r2SCAN predicts that monoclinic AgAlS6Te2Zn6 (space group Cm) has a change of the gap with temperature near 300 K at a fixed lattice, with r2SCAN's phonons of -0.387 meV/K.
DD-RSH-CAM with spin-orbit coupling gives AgScInO3(OH) (space group P21/m) a computed excess of the least direct gap over the band gap by DD-RSH-CAM of 0.06 eV.
r2SCANh gives rhombohedral Hf3MoO24P6W (space group R3) a volume of 13.7 Å³/atom.
r2SCAN+U predicts that Ti9O17 (space group P-1) has a largest atomic moment of 0.58 μB, a magnetisation of 0.00 T and a lead of parallel spins over the best other order of -7 meV per magnetic atom.